zircon (ZrSiO4), In hopping between interstitial positions, path: the lowest for long-range travel along one line, charge +3
functional: DFT (r2SCAN)
remark: a rival form or path lies close; not checked against measurements
minimum eigenvalue of ΔPij = Pij(saddle) − ⟨Pij(ground state)⟩, averaged over orientations, P being the elastic dipole tensor (positive for expansion): -20.4 eV
intermediate principal component of the activation elastic dipole, saddle point minus orientation-averaged ground state (positive if it expands the crystal): 4.4 eV
highest principal value of the activation elastic dipole tensor (saddle point minus orientation-averaged ground state, positive for expansion): 6.5 eV

rock-salt tantalum carbide in #225, diffusion of Ta-site Nb via Ta vacancies, path: the lowest for long-range travel
functional: DFT (r2SCAN)
remark: a rival form or path lies close; not checked against measurements
minimum eigenvalue of ΔPij = Pij(saddle) − ⟨Pij(ground state)⟩, averaged over orientations, P being the elastic dipole tensor (positive for expansion): 2.8 eV
intermediate principal component of the activation elastic dipole, saddle point minus orientation-averaged ground state (positive if it expands the crystal): 10.1 eV
highest principal value of the activation elastic dipole tensor (saddle point minus orientation-averaged ground state, positive for expansion): 35.7 eV

cubic yttrium oxide in #206, Ga hopping between interstitial positions, path: the lowest for long-range travel, charge +3
functional: DFT-PBEsol
remark: not checked against measurements
minimum eigenvalue of ΔPij = Pij(saddle) − ⟨Pij(ground state)⟩, averaged over orientations, P being the elastic dipole tensor (positive for expansion): -10.5 eV
intermediate principal component of the activation elastic dipole, saddle point minus orientation-averaged ground state (positive if it expands the crystal): -0.4 eV
highest principal value of the activation elastic dipole tensor (saddle point minus orientation-averaged ground state, positive for expansion): 2.3 eV

cubic scandium oxide in #206, C hopping between interstitial positions, path: the lowest for long-range travel, charge -2
functional: DFT (r2SCAN)
remark: a rival form or path lies close; not checked against measurements
minimum eigenvalue of ΔPij = Pij(saddle) − ⟨Pij(ground state)⟩, averaged over orientations, P being the elastic dipole tensor (positive for expansion): -13.0 eV
intermediate principal component of the activation elastic dipole, saddle point minus orientation-averaged ground state (positive if it expands the crystal): -2.0 eV
highest principal value of the activation elastic dipole tensor (saddle point minus orientation-averaged ground state, positive for expansion): 8.8 eV